Calculated properties

Calculations on La on Hf's site in a stack of monoclinic HfO2(010) between TiN(001) electrodes (8.3 Å from the electrode's outer plane at interface 1, in the monoclinic HfO2, at a site bonded to 7 O, 9.4×10¹³ per cm²) with HSE (remark: one site in one model) yield a charge state at the electrode Fermi level of -1 e, a change in the electrode's Bader electron count caused by the defect of -0.46, a shortest bond length of the La atom, to O of 2.24 Å and a charge state of the La atom by Bader charge partitioning of 2.18 e.